Calculated properties

r2SCAN+rVV10 gives CH3NH3InI3 (Pm, #6) a N_2p(EF) of N in states/(eV·N atom) of 0.001, a N_1s(EF) of H in states/(eV·H atom) of 0.001, a N_5s(EF) of In in states/(eV·In atom) of 0.41, a N_5p(EF) of In in states/(eV·In atom) of 0.10, a N_2p(EF) of C in states/(eV·C atom) of 0.001 and a N_5p(EF) of I in states/(eV·I atom) of 0.15.
r2SCAN+rVV10 shifted to the HSE06 gap predicts that Fr5ClF4 (C2/m) has a long-wavelength index of refraction of 1.63, an optical permittivity ε_opt of 2.65, an optical constant n at 589 nm of 1.64, a Δn(λ → ∞) of 0.006, a birefringence value (Δn) at λ = 589 nm of 0.006 and an Abbe's number of 59.